Simulation summary

* an O vacancy with added N near the interface of amorphous Al2O3 on amorphous InGaZnO4, 2.5 Å into the amorphous InGaZnO4 from interface 2: HSE06 (remark: one site in one model) net magnetic moment (spin only) in charge state +3 2 μB, shortest bond distance from the N atom, to a neighbouring O, charge state +3 1.214 Å, atomic charge of N in the intrinsic atomic orbital basis, charge state +3 -0.15 e, highest Hirshfeld atomic spin density, on N, q = +3 0.88 μB
* W substituting for Ga together with added F near the amorphous SiO2/amorphous InGaZnO4 interface (structural model 2), at a depth of 4.0 Å in amorphous InGaZnO4 from interface 1: HSE06 (remark: one site in one model) net magnetic moment (spin only) in charge state +2 0.00 μB
* near-interface carbon interstitial in SiO2/4H-SiC(11-20), 6.4 Å into the 4H-SiC from interface 1, bonded to 1 C + 2 Si at charge +2, bonded to 1 C + 3 Si at charge -2: HSE06 (remark: one site in one model) net magnetic moment (spin only) in charge state +2 0.00 μB, shortest bond length of the C atom, to C, charge state +2 1.257 Å, atomic charge of C in the intrinsic atomic orbital basis, charge state +2 -0.30 e
* interstitial O near the interface of SiO2 on Si(110), 0.3 Å into the Si from interface 1, bonded to 3 Si at charge +2, bonded to 2 Si at charge 0: HSE06 (remark: one site in one model; its depth differs with its charge) net magnetic moment (spin only) in charge state +1 1 μB, shortest bond distance from the O atom, to a neighbouring Si, charge state +1 1.594 Å, atomic charge of O in the intrinsic atomic orbital basis, charge state +1 -0.89 e, highest Hirshfeld atomic spin density, on Si, q = +1 0.56 μB
* O vacancy with 2 added H atoms near the amorphous HfO2/amorphous In3GaZn2O8 interface, at a depth of 0.0 Å in amorphous HfO2 from interface 2: HSE06 (remark: one site in one model; the passivant doesn't stay bonded at the defect) net magnetic moment (spin only) in charge state +4 0.00 μB